{"formula": "the gas-phase dissociation ZnEt2(NHMe2) → ZnEt(NHMe2) + C2H5", "xc": "PBE0-D3(BJ)//ωB97X-D3(BJ)", "remark": "not checked against measurements", "bond dissociation energy at 0 K [eV]": 2.76}
{"formula": "gas-phase dissociation Si(nPr)(OMe)3 → Si(nPr)(OMe)2 + OCH3", "xc": "ωB97M-V//ωB97X-D3(BJ)", "remark": "not checked against measurements", "bond dissociation energy at 0 K [eV]": 5.27}
{"formula": "gas-phase dissociation SiHMeCl2 → SiHMeCl + Cl", "xc": "PBE0-D3(BJ)//ωB97X-D3(BJ)", "remark": "not checked against measurements", "bond dissociation energy at 0 K [eV]": 4.73}
{"formula": "gas-phase dissociation TiCl(NMe2)2 → TiCl(NMe2) + NMe2", "xc": "B2GP-PLYP-D3(BJ)//ωB97X-D3(BJ)", "remark": "not checked against measurements", "bond dissociation energy at 0 K [eV]": 3.63}
{"formula": "gas-phase dissociation HfCl(NMe2)2 → HfCl(NMe2) + NMe2", "xc": "ωB97M-V//ωB97X-D3(BJ)", "remark": "not checked against measurements; the spin-orbit correction may lower a closed shell slightly too much", "bond dissociation energy at 0 K [eV]": 3.79}
{"formula": "dissociation of OsCl3 into OsCl2 and Cl in the gas phase", "xc": "PBE0-D3(BJ)//ωB97X-D3(BJ)", "remark": "not checked against measurements", "bond dissociation energy at 0 K [eV]": 3.25}
{"formula": "dissociation of BHCl into BH and Cl in the gas phase", "xc": "r2SCAN-D4//ωB97X-D3(BJ)", "remark": "not checked against measurements", "bond dissociation energy at 0 K [eV]": 4.97}
{"formula": "gas-phase dissociation InMe2(iPr) → InMe2 + iPr", "xc": "CCSD(T)//ωB97X-D3(BJ)", "remark": "not checked against measurements", "bond dissociation energy at 0 K [eV]": 2.35}
{"formula": "dissociation of WO2Cl into WOCl and O in the gas phase", "xc": "ωB97M-V//ωB97X-D3(BJ)", "remark": "not checked against measurements", "bond dissociation energy at 0 K [eV]": 6.99}
{"formula": "gas-phase dissociation InMe2(OAc) → InMe(OAc) + CH3", "xc": "PBE0-D3(BJ)//ωB97X-D3(BJ)", "remark": "not checked against measurements", "bond dissociation energy at 0 K [eV]": 2.68}
{"formula": "the gas-phase dissociation W(CO)5(OH2) → W(CO)4(OH2) + CO", "xc": "B2GP-PLYP-D3(BJ)//ωB97X-D3(BJ)", "remark": "not checked against measurements", "bond dissociation energy at 0 K [eV]": 1.75}
{"formula": "gas-phase dissociation Ru(MeCp)(NH2) → Ru(NH2) + MeCp", "xc": "PBE0-D3(BJ)//ωB97X-D3(BJ)", "remark": "not checked against measurements", "bond dissociation energy at 0 K [eV]": 4.33}
{"formula": "dissociation of CH2FCH2 into C2H3F and H in the gas phase", "case": "parent molecule: 2-fluoroethyl radical", "xc": "r2SCAN-D4//ωB97X-D3(BJ)", "remark": "not checked against measurements", "bond dissociation energy at 0 K [eV]": 1.55}
{"formula": "gas-phase dissociation ZnMeEt → ZnEt + CH3", "xc": "B2GP-PLYP-D3(BJ)//ωB97X-D3(BJ)", "remark": "not checked against measurements", "bond dissociation energy at 0 K [eV]": 3.01}
{"formula": "dissociation of GeOF into GeO and F in the gas phase", "xc": "PBE0-D3(BJ)//ωB97X-D3(BJ)", "remark": "not checked against measurements", "bond dissociation energy at 0 K [eV]": 2.69}
{"formula": "dissociation of TaCl5(CO) into TaCl4(CO) and Cl in the gas phase", "xc": "r2SCAN-D4//ωB97X-D3(BJ)", "remark": "not checked against measurements", "bond dissociation energy at 0 K [eV]": 3.50}